{"compound": "Si(110) with a full monolayer of H in on-top sites", "system": "cell's unreacted Si-H bonds (7, held in place) around the step Si-H* + MoO2Cl2 → Si-MoO2Cl* + HCl, lateral cell size 1.3 nm²", "method": "PBEsol Born charges", "remark": "not checked against measurements; rough, from few k-points", "combined infrared band strength of their stretches prior to the step, for polarisation normal to the surface [km/mol]": 56}